DFT results

diamond-cubic germanium, substitutional N impurity, spin magnetic moments of 0 and 1 μB in charge states +1 and 0, respectively by HSE06 (remark: such values missed their lab check) -> E_rel (q = +1, from the q = 0 geometry) 0.03 eV, Huang–Rhys factor S for relaxation in charge state +1 from the geometry of charge state 0 1.7, accepting-mode phonon energy ħΩ for charge state +1, along the +1/0 configuration coordinate 19 meV, E_rel (q = 0, from the q = +1 geometry) 0.03 eV, Huang–Rhys factor S for relaxation in charge state 0 from the geometry of charge state +1 1.6, accepting-mode phonon energy ħΩ for charge state 0, along the +1/0 configuration coordinate 19 meV
monoclinic zirconium oxide, Hg-on-Zr substitution, net spin moment: 0 μB for charge 0, 1 μB for charge -1, metastable defect configuration for charge -1 by r²SCAN (remark: one charge is never the lowest (negative U); such values missed their lab check) -> E_rel (q = -1, from the q = 0 geometry) 3.86 eV
quartz (silicon dioxide) (space group P3221), Zn-on-Si substitution, spin magnetic moments of 0 and 1 μB in charge states 0 and -1, respectively by HSE06 (remark: a lower electronic state was found; such values missed their lab check) -> E_rel (q = 0, from the q = -1 geometry) 1.76 eV, E_rel (q = -1, from the q = 0 geometry) 5.22 eV
4H-silicon carbide, S-on-Si substitution, at the k site of Si, total magnetic moment 0 μ_B for q = +2 and 1 μ_B for q = +1 by HSE06 (remark: the same atoms are lower as another defect; from an extrapolated curve; such values missed their lab check) -> E_rel (q = +1, from the q = +2 geometry) 1.03 eV, Huang–Rhys factor S for relaxation in charge state +1 from the geometry of charge state +2 21
monoclinic hafnium dioxide (space group P21/c), Sr-on-Hf substitution neighboring H at an interstitial site, spin magnetic moments of 0 and 1 μB in charge states +1 and 0, respectively by DD-r2SCAN (remark: one charge is never the lowest (negative U); from an extrapolated curve; such values missed their lab check) -> E_rel (q = +1, from the q = 0 geometry) 3.13 eV, Huang–Rhys factor S for relaxation in charge state +1 from the geometry of charge state 0 73
trigonal tellurium, B at an interstitial site by HSE06 (remark: an unsure finite-size correction; a lower state may be missing; a charge may not be stable; unreliable, as a larger cell changes the relaxation energy greatly; this method missed its lab check on levels) -> E_rel (h⁺ capture at q = -1) 0.21 eV, mean energy of the phonons coupled to hole capture by a centre of charge -1 13 meV
zinc-blende Si0.5Ge0.5, Nb-on-Si substitution, atomically ordered alloy, net magnetization 1 μB/cell (q = 0), 2 μB/cell (q = -1) by HISS (remark: such values missed their lab check) -> E_rel (q = 0, from the q = -1 geometry) 0.03 eV, Huang–Rhys factor S for relaxation in charge state 0 from the geometry of charge state -1 1.6, accepting-mode phonon energy ħΩ for charge state 0, along the 0/-1 configuration coordinate 21 meV, E_rel (q = -1, from the q = 0 geometry) 0.03 eV, Huang–Rhys factor S for relaxation in charge state -1 from the geometry of charge state 0 1.6, accepting-mode phonon energy ħΩ for charge state -1, along the 0/-1 configuration coordinate 21 meV
β-silicon nitride, Mg-on-Si substitution neighboring the N vacancy, N site with Si coordination number 3 and average bond distance 1.73 Å, supercell moment 1 μB for charge 0, 0 μB for charge -1 by DD-r2SCAN (remark: one charge is never the lowest (negative U); from an extrapolated curve; such values missed their lab check) -> E_rel (q = 0, from the q = -1 geometry) 1.45 eV, Huang–Rhys factor S for relaxation in charge state 0 from the geometry of charge state -1 40
wurtzite aluminum nitride, N antisite on the Al site, net spin moment: 1 μB for charge +3, 0 μB for charge +2, metastable defect configuration for charge +2 by r²SCAN (remark: one charge would lose its carrier to a band; such values missed their lab check) -> E_rel (q = +2, from the q = +3 geometry) 1.11 eV
IGZO (space group P2/m), P-on-O substitution, cation-ordered model, O sublattice site surrounded by 2 Ga + 2 Zn at 2.03 Å on average, spin moment 1 μB at charge 0 and 0 μB at charge -1, higher-energy local minimum at charge -1 by HISS (remark: one charge is never the lowest (negative U); such values missed their lab check) -> E_rel (q = 0, from the q = -1 geometry) 1.14 eV, Huang–Rhys factor S for relaxation in charge state 0 from the geometry of charge state -1 51, accepting-mode phonon energy ħΩ for charge state 0, along the 0/-1 configuration coordinate 19 meV, E_rel (q = -1, from the q = 0 geometry) 1.07 eV, Huang–Rhys factor S for relaxation in charge state -1 from the geometry of charge state 0 50, accepting-mode phonon energy ħΩ for charge state -1, along the 0/-1 configuration coordinate 18 meV
carbon (space group Fd-3m), substitutional As impurity, spin magnetic moments of 0 and 1 μB in charge states +1 and 0, respectively by HSE06 (remark: such values missed their lab check) -> E_rel (q = +1, from the q = 0 geometry) 0.15 eV, Huang–Rhys factor S for relaxation in charge state +1 from the geometry of charge state 0 2.7, accepting-mode phonon energy ħΩ for charge state +1, along the +1/0 configuration coordinate 54 meV, E_rel (q = 0, from the q = +1 geometry) 0.08 eV, Huang–Rhys factor S for relaxation in charge state 0 from the geometry of charge state +1 2.0, accepting-mode phonon energy ħΩ for charge state 0, along the +1/0 configuration coordinate 39 meV
silicon-I, substitutional Pt impurity neighboring a substitutional Sn impurity, spin magnetic moments of 1 and 0 μB in charge states +1 and 0, respectively by r²SCAN (remark: the spin is unsure; such values missed their lab check) -> E_rel (q = +1, from the q = 0 geometry) 0.12 eV, Huang–Rhys factor S for relaxation in charge state +1 from the geometry of charge state 0 8.6, accepting-mode phonon energy ħΩ for charge state +1, along the +1/0 configuration coordinate 14 meV, E_rel (q = 0, from the q = +1 geometry) 0.14 eV, Huang–Rhys factor S for relaxation in charge state 0 from the geometry of charge state +1 9.0, accepting-mode phonon energy ħΩ for charge state 0, along the +1/0 configuration coordinate 15 meV
β-gallia, O vacancy, O site in a shell of 4 Ga, mean radius 2.01 Å, charge states +2 and +1 with net moments of 0 μB and 1 μB respectively, the +1 state being metastable by DD-r2SCAN (remark: one charge is never the lowest (negative U); such values missed their lab check) -> E_rel (q = +2, from the q = +1 geometry) 1.22 eV, Huang–Rhys factor S for relaxation in charge state +2 from the geometry of charge state +1 35, accepting-mode phonon energy ħΩ for charge state +2, along the +2/+1 configuration coordinate 30 meV, accepting-mode phonon energy ħΩ for charge state +1, along the +2/+1 configuration coordinate 26 meV
alpha-Al2O3 (space group R-3c), S on O's site, net spin 1 μB at charge +5 and 0 μB at charge +4 by r²SCAN (remark: it has rearranged away from the named sites; an unsure charge correction; such values missed their lab check) -> E_rel (q = +5, from the q = +4 geometry) 1.34 eV, Huang–Rhys factor S for relaxation in charge state +5 from the geometry of charge state +4 28, accepting-mode phonon energy ħΩ for charge state +5, along the +5/+4 configuration coordinate 39 meV, E_rel (q = +4, from the q = +5 geometry) 1.43 eV, Huang–Rhys factor S for relaxation in charge state +4 from the geometry of charge state +5 23, accepting-mode phonon energy ħΩ for charge state +4, along the +5/+4 configuration coordinate 54 meV
wurtzite gallium(III) nitride, W-on-Ga substitution, spin magnetic moments of 1 and 2 μB in charge states +2 and +1, respectively by HSE06 (remark: such values missed their lab check) -> E_rel (q = +2, from the q = +1 geometry) 0.64 eV, Huang–Rhys factor S for relaxation in charge state +2 from the geometry of charge state +1 11, accepting-mode phonon energy ħΩ for charge state +2, along the +2/+1 configuration coordinate 50 meV, E_rel (q = +1, from the q = +2 geometry) 0.62 eV, Huang–Rhys factor S for relaxation in charge state +1 from the geometry of charge state +2 11, accepting-mode phonon energy ħΩ for charge state +1, along the +2/+1 configuration coordinate 48 meV
bixbyite indium sesquioxide (space group Ia-3), Al-on-In substitution, In site in a shell of 6 O, mean radius 2.18 Å, charge states +1 and 0 with net moments of 1 μB and 0 μB respectively, the +1 state being metastable by HSE06 (remark: from an extrapolated curve; such values missed their lab check) -> E_rel (q = +1, from the q = 0 geometry) 0.73 eV, Huang–Rhys factor S for relaxation in charge state +1 from the geometry of charge state 0 22